1. dissociation of adsorbed cyclo[C(CHCH3)CHCHCHCH] into adsorbed cyclo[C(CHCH2)CHCHCHCH] and adsorbed H on the Ni/Si-terminated NiSi(010) slab (axis convention b < a < c): optB88-vdW//rev-vdW-DF2 (remark: the same calculation in rev-vdW-DF2 missed its lab check) activation energy from the adsorbed reactant 1.45 eV, ETS − E(gas-phase reactant) -1.56 eV
2. I transfer from adsorbed MoI2 to the Mo/Si-terminated tetragonal MoSi2(110) surface to give MoI* and I*: rev-vdW-DF2 (remark: this method missed its lab check; the saddle has no imaginary mode on a rigid slab) activation energy from the adsorbed reactant 0.78 eV
3. reaction Al(CH3)3* → Al(CH3)2* + CH3* on Al/Sc-terminated Al3Sc(111) precovered with 5.2 I per nm², periodic surface cell of 1.16 square nanometres: RPBE//rev-vdW-DF2 (remark: the layer rearranges into a higher form than its reference, and a lower one may exist; the reactant is unbound in this method, so this means little) activation energy from the adsorbed reactant 1.11 eV
4. F atom transfer from adsorbed AlF2I to the Al-terminated Ni2Al3(10-11) surface, leaving AlFI*: optB88-vdW//rev-vdW-DF2 (remark: the same calculation in rev-vdW-DF2 missed its lab check) activation energy from the adsorbed reactant 0.64 eV, ETS − E(gas-phase reactant) -2.16 eV